First-principles data

Na5H7Se4O18 (P-1), electrons by HSE06 + spin-orbit coupling -> Seebeck coefficient S at T = 600 K and doping concentration 1e+18 cm⁻³ -510 μV K⁻¹, Seebeck coefficient S at T = 600 K and doping concentration 1e+19 cm⁻³ -314 μV K⁻¹, Seebeck coefficient S at T = 600 K and doping concentration 1e+20 cm⁻³ -137 μV K⁻¹
LiBeSb (P63mc), mobile holes (h⁺) by HSE06 + spin-orbit coupling -> Seebeck coefficient S at T = 600 K and doping concentration 1e+18 cm⁻³ 476 μV K⁻¹, Seebeck coefficient S at T = 600 K and doping concentration 1e+19 cm⁻³ 285 μV K⁻¹, Seebeck coefficient S at T = 600 K and doping concentration 1e+20 cm⁻³ 125 μV K⁻¹